Computed values

Q: What does r2SCAN+rVV10 give for In2Se5 (space group Cc)?
A: The electron mass within layers is 0.31 m_e, the electron density of states mass is 0.35 m_e, the effective density of conduction states at 300 K is 5.2e+18 per cm³, the distance to the next conduction band is 0.28 eV, the hole mass is 1.6 m_e and the hole mass within layers is 1.2 m_e.

Q: What does r2SCAN+rVV10 give for Ti(H2PO4)(PO4) (space group No. 14)?
A: The electron mass within layers is 5.7 m_e, the electron density of states mass is 15 m_e, the effective density of conduction states at 300 K is 1.4e+21 per cm³, the distance to the next conduction band is 0.00 eV, the hole mass is 4.7 m_e and the hole mass within layers is 3.2 m_e.

Q: What does r2SCAN+rVV10 give for MgN2I2 (space group No. 12)?
A: The electron mass within layers is 0.47 m_e, the electron density of states mass is 1.2 m_e, the effective density of conduction states at 300 K is 3.5e+19 per cm³, the distance to the next conduction band is 0.21 eV, the hole mass is 2.0 m_e and the hole mass within layers is 1.3 m_e.

Q: What does r2SCAN+rVV10 give for PmBr2Cl (space group No. 63)?
A: The electron mass within layers is 1.4 m_e, the electron density of states mass is 1.3 m_e, the effective density of conduction states at 300 K is 3.8e+19 per cm³, the distance to the next conduction band is 0.18 eV, the hole mass is 1.2 m_e and the hole mass within layers is 0.95 m_e.